Computed values

MgGeAs2 [I-42d] / PBEsol / median energy of the optical transitions: 3.322 eV
BNH5Br [Cmc21, No. 36] / MS0 / median energy of the optical transitions: 10.37 eV
Hf2SnS4Se2 [P3m1, No. 156], -0.75% biaxial strain in the (0001) plane / r2SCAN+D3(BJ) / median energy of the optical transitions: 5.064 eV / energy relative to the unstrained cell: 1.489 meV/atom / mean in-plane stress, positive in tension: -1.280 GPa
InSeO3H [P-1, No. 2] / MGGAC / median energy of the optical transitions: 8.345 eV
InNbO4 [C2/c, No. 15], on the lattice of BiNbO4 / r2SCAN / median energy of the optical transitions: 6.815 eV
CaMoO4 [P4/nbm, No. 125] / r2SCAN / median energy of the optical transitions: 7.690 eV
HfSn4S4Se6 [P3m1, No. 156], +2% biaxial strain in the (0001) plane, other dimensions held / rev-vdW-DF2 / median energy of the optical transitions: 3.641 eV / energy relative to the unstrained cell: 8.006 meV/atom / mean in-plane stress, positive in tension: 2.551 GPa
K6OSe2 [P-3m1, No. 164], +4.5% shear strain between [1-100] and [0001] / r2SCAN / median energy of the optical transitions: 6.095 eV / energy relative to the unstrained cell: 2.416 meV/atom / shear stress: 0.584 GPa
Sb2S3 [P21/m, No. 11] / rev-vdW-DF2 / median energy of the optical transitions: 2.705 eV
MgCdAgInS4 [Cm, No. 8], +5.4% shear strain between [001] and [010] / TPSS / median energy of the optical transitions: 5.458 eV / energy relative to the unstrained cell: 3.456 meV/atom / shear stress: 0.819 GPa
SrTa2O6 [P4/mmm, No. 123], +2% biaxial strain in the (001) plane / r2SCAN / median energy of the optical transitions: 6.763 eV / energy relative to the unstrained cell: 14.65 meV/atom / mean in-plane stress, positive in tension: 8.536 GPa
NaCdF3 [Pm-3m, No. 221] / G0W0+BSE / median energy of the optical transitions: 11.28 eV
GeHfO3 [Pm-3m, No. 221] / HSE06 (remark: doubtful: two programs disagree under PBEsol) / median energy of the optical transitions: 6.236 eV
Bi4Ge3O12 [I4/mmm, No. 139], +4.5% uniaxial strain along [110] / TASK / median energy of the optical transitions: 8.024 eV
BaAgPSe4 [I-4] / MGGAC / median energy of the optical transitions: 6.210 eV
SnZnSi2O6 [R3] / HSE06+BSE / median energy of the optical transitions: 7.789 eV
luzonite Cu3AsS4, at 1.5 GPa / r2SCAN / median energy of the optical transitions: 1.722 eV
ZnO [P3m1, No. 156] / AK13 / median energy of the optical transitions: 9.918 eV
Sb2STe2 [P2/m, No. 10], +1% uniaxial strain along [010] / r2SCAN+D3(BJ) / median energy of the optical transitions: 1.836 eV / energy relative to the unstrained cell: 0.573 meV/atom / uniaxial stress, positive in tension: 0.620 GPa
La3Cu3Sb4 [I-43d, No. 220] / r2SCAN / median energy of the optical transitions: 2.409 eV
HgBrI [Cmc21], at 4 GPa / r2SCAN+D3(BJ) / median energy of the optical transitions: 5.046 eV
Al2Se3 [Pna21, No. 33] / r2SCAN / median energy of the optical transitions: 5.677 eV
Cd3GeS3Te [Amm2], on the lattice of Cd3SnS3Te / r2SCAN / median energy of the optical transitions: 3.463 eV
C4Se6 [P21/c, No. 14] / rVV10 / median energy of the optical transitions: 3.644 eV